DFT results

Compound	Case	Method	Remark	Ionization rate constant K_iz for Maxwellian electrons at T_e = 2 eV [m³/s]	Ionization rate constant K_iz for Maxwellian electrons at T_e = 3 eV [m³/s]	Ionization rate constant K_iz for Maxwellian electrons at T_e = 5 eV [m³/s]	Ionization rate constant K_iz for Maxwellian electrons at T_e = 10 eV [m³/s]
gaseous RhCp(chd)	name: (1,3-cyclohexadiene)(cyclopentadienyl)rhodium	binary-encounter-Bethe (BEB) theory on Hartree-Fock orbitals with an ωB97M-V threshold	not checked against measurements; Hartree-Fock's electronic state may differ from DFT's	1.4e-15	8.5e-15	4.6e-14	2.2e-13
gaseous SbH2Ph	name: dihydrido(phenyl)antimony	binary-encounter-Bethe (BEB) theory on Hartree-Fock orbitals with an ωB97M-V threshold	not checked against measurements	8e-16	5.4e-15	3e-14	1.4e-13
gaseous P(tBu)	name: (tert-butyl)phosphorus	binary-encounter-Bethe (BEB) theory on Hartree-Fock orbitals with an ωB97M-V threshold	not checked against measurements	5.7e-16	3.8e-15	2.2e-14	1.1e-13
gaseous SiH3(OtBu)	name: (tert-butoxy)silane	binary-encounter-Bethe (BEB) theory on Hartree-Fock orbitals with an ωB97M-V threshold	not checked against measurements	2e-16	2e-15	1.6e-14	9.6e-14
gaseous GaMe2(iBu)	name: isobutyldimethylgallium	binary-encounter-Bethe (BEB) theory on Hartree-Fock orbitals with an ωB97M-V threshold	not checked against measurements	4.2e-16	3.5e-15	2.4e-14	1.3e-13
gaseous SiH(OSiH3)	name: hydrido(siloxo)silicon	binary-encounter-Bethe (BEB) theory on Hartree-Fock orbitals with an ωB97M-V threshold	not checked against measurements	3.8e-16	2.6e-15	1.5e-14	6.9e-14
gaseous BCl(NMe2)	name: chloro(dimethylamido)boron	binary-encounter-Bethe (BEB) theory on Hartree-Fock orbitals with an ωB97M-V threshold	not checked against measurements	4.3e-16	2.8e-15	1.6e-14	8.4e-14
gaseous MoCp2Cl	name: chlorobis(cyclopentadienyl)molybdenum	binary-encounter-Bethe (BEB) theory on Hartree-Fock orbitals with an ωB97M-V threshold	not checked against measurements; its ionization threshold is unsure; Hartree-Fock's electronic state may differ from DFT's	1.6e-15	9.3e-15	4.9e-14	2.2e-13